First-principles data

H2 adsorbed on fluorinated monoclinic HfO2(001), with 7.6 bridging F per nm², coverage 0.95 per nm², intact by ωB97M-V//r2SCAN+rVV10 (remark: not checked against measurements; one of several forms of this termination; the surface is metastable, as it has a lower form) => adsorption energy (negative if bound) -0.22 eV
amorphous InGaZnO4 of low density (5.24 g/cm³), In atom (with a share of the trapped electrons; neighbours O at 2.27, 2.41 and 2.46 Å; nearest metal Ga at 3.30 Å; 2.51 Å from the defect) at interstitial H (charge -1; as a hydroxyl; nearest metals Zn at 2.5 Å, In at 2.5 Å, In at 2.6 Å, Zn at 2.6 Å and In at 3.6 Å) by LAK on r2SCAN geometries (remark: such values missed their lab check, which had only other elements; a learned potential made the glass; metals trap two of the electrons, and in HSE06 such forms are almost never as stable as charge +1; includes a lasting rearrangement of the glass; the sign means little, as η is near 1) => quadrupole coupling C_Q of ¹¹⁵In 207 MHz, field-gradient asymmetry η 0.93
the aqueous equilibrium [WO2(HPO4)(OH)2(H2O)]²⁻ + H3PO4 ⇌ [WO2(HPO4)(H2PO4)(OH)(H2O)]²⁻ + H2O, ligand, in any protonation state: phosphate by r2SCAN-D4/SMD//B3LYP-D4 with 12 explicit outer waters (remark: not checked against measurements, and ωB97M-V/SMD's mean absolute error on binding constants is 1.8 log units) => log10 of the equilibrium constant at 25 °C 1.6
Ir(C2H5)Cl2 adsorbed on Ir(111) by rev-vdW-DF2 (remark: some starts fell apart, so it may be short-lived) => shortest bond from adsorbate Ir to surface Ir 2.55 Å, shortest bond from adsorbate Cl to surface Ir 2.37 Å, Ir-C bond length within the adsorbate 2.09 Å, C-C bond length within the adsorbate 1.52 Å, longest Ir-Cl bond length within the adsorbate 2.35 Å
amorphous In-Zn oxide (In:Zn = 2:1), O atom (neighbours Zn at 1.99 Å (which has 4 O), In at 2.13 Å (5 O), In at 2.19 Å (7 O), In at 2.37 Å (5 O); 2.57 Å from the defect) at an O vacancy holding two H (charge 0; as two H on metals; the missing O was bonded to 4 In; nearest metals In at 2.1 Å, In at 2.2 Å, In at 2.7 Å, In at 3.0 Å and In at 3.5 Å) by HSE06 on r2SCAN geometries (remark: such values missed their lab check; a learned potential made the glass; the structure isn't a minimum in HSE06) => quadrupole coupling C_Q of ¹⁷O -1.87 MHz, field-gradient asymmetry η 0.15
zinc-blende SiGe (F-43m), vacancy of Ge next to a vacancy of Si, an ordered alloy, in its lowest form at each charge by HSEsol (remark: the spin is unsure; not checked against measurements) => relaxation volume (charge -3, Fermi level at the valence band top) -36.9 Å³, relaxation volume (charge -3, Fermi level at the conduction band bottom) -28.9 Å³, slope of the formation energy with tensile biaxial strain in the (001) plane (charge -3, Fermi level at the valence band top, minimum over orientations) 226 meV/%, slope of the formation energy with tensile biaxial strain in the (001) plane (charge -3, Fermi level at the valence band top, maximum over orientations) 278 meV/%, slope of the formation energy with tensile strain under uniaxial stress along [110] (charge -3, Fermi level at the valence band top, minimum over orientations) 80 meV/%, slope of the formation energy with tensile strain under uniaxial stress along [110] (charge -3, Fermi level at the valence band top, maximum over orientations) 186 meV/%
α-quartz SiO₂(0001) with a geminal silanol density of 9.7 nm⁻², C atom (in C12H33N4Zr; bonded to 2 H, N and C; C-N 1.45 Å, C-C 1.53 Å; one of 3 alike) of reacted Zr(NEtMe)4 (turned into C12H33N4Zr (with H from the slab, on O)), surface concentration Γ = 0.70 nm⁻² by HSE06 ΔSCF on r2SCAN+rVV10 geometries (remark: its lab check passed, but had no case like this; other products may be lower) => core-level C 1s binding energy (from the vacuum level of the adsorbate-free surface, calibrated to one measured line) 290.72 eV
AlBrI2 adsorbed on Al-terminated Al3Ta(110) by detailed balance with unit sticking on RPBE//rev-vdW-DF2 (remark: the same calculation in rev-vdW-DF2 missed its lab check on binding energies) => log10 of the desorption rate constant in s⁻¹ (200 °C) 1.7, log10 of the desorption rate constant in s⁻¹ (300 °C) 4.5, log10 of the desorption rate constant in s⁻¹ (400 °C) 6.3
electron-impact ion-pair formation from gas-phase TaCl₃(OH) yielding TaCl₃⁺ and OH⁻ by ωB97M-V//ωB97X-D3(BJ) (remark: not checked against measurements) => thermochemical threshold energy at 0 K 10.80 eV
bixbyite In₂O₃ (Ia3̄), v_O center, charge +2, atom: O with 4 In at 2.13 to 2.33 Å, 2.6 Å from the defect by HSE06 ΔSCF on r2SCAN geometries (remark: such values missed their lab check) => core-level O 1s binding-energy shift (relative to the perfect crystal) 1.18 eV
OSG (SiCOH) with a Si-CH₂-Si to Si-O-Si ratio of 1:3 (Si₃₂C₁₆O₄₈H₃₂ cell), one triplet O2 molecule, min.-energy site, 1 cell, d(center–nearest atom) = 2.62 Å in pristine glass, min. contact d(O···H) = 2.57 Å by r2SCAN+rVV10 (remark: not checked against measurements; the glass is a bond-switching model; the search can miss sites where the gas takes an electron or reacts) => solution energy (from the free gas, negative if bound) -0.29 eV, zero-point correction to the solution energy 0.02 eV
cubic Y2O3 (Ia-3), vacancy of O next to a vacancy of O, charge +1, spin 1/2, about C2 symmetry, nucleus: O with 4 Y at 2.25 to 2.36 Å, 4.72 Å from the atom with the most spin, mean of 2 alike by PBEsol on HSE06 geometries => isotropic ¹⁷O hyperfine coupling a -2.67 MHz, axial ¹⁷O hyperfine coupling b (A∥ = a + 2b) -0.88 MHz, quadrupole coupling eQVzz/h of ¹⁷O 0.49 MHz, net spin on the atom (in its Voronoi cell) 0.017 electrons
gas-phase dissociation Hacac → CH3C(O)CHC(CH2)OH + H, parent molecule: acetylacetone (enol) by ωB97M-V//ωB97X-D3(BJ) (remark: not checked against measurements) => bond dissociation energy at 0 K 3.89 eV
amorphous indium-gallium oxide (2:1 In:Ga), O atom (neighbours In at 2.06 Å (which has 3 O), In at 2.14 Å (6 O), In at 2.18 Å (6 O); 3.71 Å from the defect) at an O vacancy (charge +1; the missing O was bonded to 4 In; nearest metals In at 2.1 Å, In at 2.2 Å, In at 2.3 Å, In at 2.7 Å and Ga at 3.6 Å) by r2SCAN (remark: a learned potential made the glass; this form is never the stable one in HSE06) => net s spin on the atom (in its PAW sphere) 0.003 electrons, net p spin on the atom (in its PAW sphere) 0.054 electrons
gas-phase reaction AlCl2F → AlClF + Cl by optB88-vdW//PBE0-D3(BJ) (remark: not checked against measurements) => reaction enthalpy at 298 K 459.1 kJ/mol
the gas-phase reaction Co(tfac)2 → Co(tfac) + tfac, tfac: trifluoroacetylacetonato by ωB97M-V//PBE0-D3(BJ) (remark: not checked against measurements) => bond dissociation enthalpy at 298 K 443.8 kJ/mol, Gibbs energy of reaction at 298 K and 1 bar 382 kJ/mol, Gibbs energy of reaction at 500 K and 1 bar 338 kJ/mol, Gibbs energy of reaction at 700 K and 1 bar 294 kJ/mol
the gas-phase protolysis WCl5 + CH3OH → W(CH3O)Cl4 + HCl by ωB97M-V//ωB97X-D3(BJ) (remark: this method missed its lab check on activation energies; strong spin-orbit coupling is left out) => activation enthalpy at 298 K (from separated reactants, doublet path) -13.7 kJ/mol
titanium nitride (TiN) (Fm3̄m), freestanding (111) thin film (t = 1.1 nm), 9 atomic layers, symmetric Ti termination by RPBE on rescaled r2SCAN geometries => largest atomic magnetic moment 0.50 μB, lowest atomic magnetic moment (negative if opposed to the largest) -0.09 μB, net sum of the atomic magnetic moments (per 9-atom cell) 0.99 μB
wurtzite-type ZnO containing Sc at 4.17% of cation sites and charge-balancing cation vacancies at 2.08% of cation sites, stress-free, single Zn₄₅Sc₂O₄₈ special quasirandom structure, collective polarization reversal through the hexagonal-BN-like intermediate by LDA => spontaneous polarization (half the charge switched along c) 84.8 μC/cm²
gaseous MoCp2Cl2, name: dichlorobis(cyclopentadienyl)molybdenum by ωB97X-D3(BJ) => Cp-Mo-Cp angle 139 degrees
gaseous IrCl4, name: iridium tetrachloride by ωB97M-V//ωB97X-D3(BJ) => change in the cation's energy on relaxing from the neutral's geometry -1.49 eV, change in the anion's energy on relaxing from the neutral's geometry -0.14 eV
H interstitial in amorphous In-Ga-Zn-O (In:Ga:Zn = 1:1:2), q = 0, d(H–Zn) = 1.78 Å, d_min(H···O) = 2.14 Å by r2SCAN (remark: a learned potential made the glass) => Bader charge of H -0.06 e
shorted MIM capacitor with a wurtzite Zn₀.₆₇Mg₀.₃₃O(0001) dielectric and Ir(111) electrodes, single-domain film of 8 cation layers, minority cations ordered in zigzag chains, sharp interfaces, fcc Ir electrodes strained to the film lattice by PBEsol with a finer k-mesh on r2SCAN+rVV10 geometries (remark: the same calculation in r2SCAN+rVV10 missed its lab check; a band edge is near the Fermi level in r2SCAN+rVV10, so carriers may spill into the film; includes any change in the interface's bonding) => change in the electron barrier on polarization switching (pointing away from the electrode minus toward it) -0.87 eV
CH₃C(CH)C(CH₂)CH₃* → CH₃C(CH)C(CH)CH₃* + H* on Ru(101̄1) by optB88-vdW//rev-vdW-DF2 (remark: the same calculation in rev-vdW-DF2 missed its lab check) => activation barrier from the adsorbed reactant 0.33 eV